| compound | space group | system | theory | remark | result |
|---|---|---|---|---|---|
| hexagonal AlAuTi | P6_3/mmc, no. 194 | (11-20) facet, 6.6-Å-thick slab | DFT (LDA) | doubtful: it includes the strain energy of another functional's geometry | surface energy 1.96 J/m² |
| trigonal BiGaCsH | P3m1, no. 156 | neutral Ga-site vacancy, 36-atom simulation cell, with respect to the elemental phases | r2SCAN+D4 | doubtful | defect formation enthalpy ΔHf 1.40 eV |
| orthorhombic Ga2Ba3Ge2 | Immm, no. 71 | - | DFT-PBEsol | - | formation energy -0.60 eV atom⁻¹ |
| rhombohedral Ru2Zn5Ca3O12 | R32, no. 155 | - | DFT-r2SCAN | - | magnetization M 0.18 μB/atom |
| monoclinic AgFeKF6 | C2, no. 5 | - | PET-OMat-S (machine-learned potential) | - | bulk modulus K 28 GPa |
| cubic AlWNbTi | F-43m, no. 216 | neutral antisite W on the Ti sublattice, 32-atom simulation cell, with respect to the elemental phases | DFT-PBEsol | - | defect formation enthalpy ΔHf 1.31 eV |
| tetragonal SnIn2ZnSb4 | I-42m, no. 121 | (100) facet, 16.0-Å-thick slab | DFT-PBEsol | - | surface energy 0.68 J/m² |
| monoclinic Be2MgTe3 | Cc, no. 9 | - | DFT-HSE06 | - | calculated Eg^dir 3.089 eV |
| monoclinic ordered PtSe1.8Te0.2 | Cm, no. 8 | free-standing 2D crystal, layer count 2 | DFT (LDA) | - | calculated band-gap energy 0.29 eV |
| tetragonal CoMgGe | P4/nmm, no. 129 | Ir incorporated on the Co sublattice, substitution level 1/8 | DFT-HSE06 | - | near-Fermi-level density of states (DOS, window half-width ≈ 0.4 eV) 0.300 states/eV per atom |
| rhombohedral GaCdSbSe | R3m, no. 160 | S incorporated on the Sb sublattice, substitution level 1/13 | DFT-PBEsol | doubtful | energy of substitution -0.29 eV |
| orthorhombic Sn3Rh4Sr2Sb | C222, no. 21 | Al incorporated on the Sn sublattice (5-fold site), substitution level 1/9 | DFT-PBEsol | - | near-Fermi-level density of states (DOS, window half-width ≈ 0.4 eV) 0.536 states/eV per atom |
| orthorhombic ordered Rb0.5Li0.5Cl | Cmcm, no. 63 | (100) facet, 6.1-Å-thick slab | DFT-r2SCAN | - | surface energy 0.29 J/m² |
| TbAg2Si2 | I4/mmm | neutral Tb vacancy, 25-atom cell | DFT-HSE06 | - | near-Fermi-level density of states (DOS, window half-width ≈ 0.4 eV) 0.215 states/eV per atom; spin polarisation in the vicinity of the Fermi level 0.41 %; total spin moment ms of the cell 24.15 μ_B; maximum atom-resolved spin moment 6.073 μ_B |
| monoclinic Zn3CdS3Se | Cm, no. 8 | - | DFT-PBEsol | - | volume per atom 21.3 Å³/atom |
| orthorhombic AgCuCs2O2 | Fmmm, no. 69 | - | DFT-r2SCAN | - | me* 0.42 m0 |
| Sc4GaC2Sb | P-6m2 | neutral Sb vacancy, 32-atom cell, from the pure elements | MS1 | doubtful: it includes the strain energy of another functional's geometry | defect formation enthalpy ΔHf 1.61 eV |
| rhombohedral RhNb4 | R-3m, no. 166 | (10-11) facet, 11.4-Å-thick slab | DFT-HSE06 | - | work function 3.62 eV |
| tetragonal Ni2PdPtFe2 | P4/mmm, no. 123 | (110) facet, 5.6-Å-thick slab | DFT-HSE06 | doubtful: it includes the strain energy of another functional's geometry | surface energy 1.71 J/m² |
| orthorhombic SnCdAg2S2Se2 | Fmm2, no. 42 | - | DFT-r2SCAN | - | formation energy -0.44 eV atom⁻¹ |
| Al4N3P | P3m1 | (11-20) surface, 8.2 Å film | DFT-PBEsol | - | E_vac − E_CBM 3.55 eV |
| hexagonal Rh3V | P6_3/mmc, no. 194 | (0001) facet, 12.8-Å-thick slab | HSE12 | - | calculated band-gap energy 0.00 eV |
| rhombohedral MoBaF6 | R-3m, no. 166 | (11-20) facet, 7.5-Å-thick slab | DFT-HSE06 | - | E_vac − E_CBM 4.38 eV |
| InGaSb2 | Pmn21 | (110) surface, 8.7 Å film | DFT-HSE06 | doubtful: it includes the strain energy of another functional's geometry | surface energy 0.60 J/m² |